PBEsol run on ordered KAlSe0.5S1.5 (space group Cm) finished: hole mass (harmonic mean over directions) = 0.677 m_e, shear modulus (Hill average) = 34.24 GPa, Young's modulus (Hill average) = 85.16 GPa, highest zone-centre vibration of the computed cell = 415.2 cm⁻¹, Poisson's ratio (Hill average) = 0.244, longitudinal speed of sound in a polycrystal = 5.759 km/s
LDA run on Cs3Rb3Se5Te (space group P31m), 1/1 SL (remark: doubtful) finished: hole mass (harmonic mean over directions) = 1.491 m_e
PBEsol run on Cs2Pb2AsP (space group R3m), 1 + 1 superlattice finished: hole mass (harmonic mean over directions) = 0.409 m_e
r²SCAN run on Cd3Zn3SeSTe4 (space group P1), 2 + 2 superlattice finished: hole mass (harmonic mean over directions) = 0.247 m_e
HLE17 run on CdCu2GeS2Se2 (space group P-42m), 2/2 SL finished: hole mass (harmonic mean over directions) = 0.442 m_e
TASK run on BaSrIn2Sn2H2 (space group Pc), 2 + 2 superlattice finished: hole mass (harmonic mean over directions) = 0.095 m_e
AM05 run on IrSnS (space group P21/c) (remark: doubtful) finished: hole mass (harmonic mean over directions) = 0.418 m_e
PBEsol run on Sr2La2LiCuS2Te4 (space group Amm2), 1 + 1 superlattice finished: hole mass (harmonic mean over directions) = 0.443 m_e
rev-vdW-DF2 run on ordered Zr0.5Ti0.5Cl2Br2 (space group P2), 1/1 SL (remark: doubtful) finished: hole mass (harmonic mean over directions) = 1.409 m_e
vdW-DF run on Al2Cl2SSe (space group Pm) finished: hole mass (harmonic mean over directions) = 1.216 m_e
mBJ run on cesium strontium antimonide CsSrSb (space group P4/nmm) finished: hole mass (harmonic mean over directions) = 1.379 m_e
PBEsol run on Mg2SiGeO6 (space group Amm2), 2 + 2 superlattice (remark: doubtful) finished: hole mass (harmonic mean over directions) = 2.212 m_e
LDA run on indium(I) bromide (space group Fm-3m) finished: hole mass (harmonic mean over directions) = 0.160 m_e
PBEsol+D3(BJ) run on indium monosulfide (space group Pnnm) finished: hole mass (harmonic mean over directions) = 0.507 m_e
mTASK run on CsAuSe (space group Cmcm) finished: hole mass (harmonic mean over directions) = 1.098 m_e
LDA run on BiCl2O4PbSbSn (space group Amm2), 1/1 SL (remark: doubtful) finished: hole mass (harmonic mean over directions) = 1.666 m_e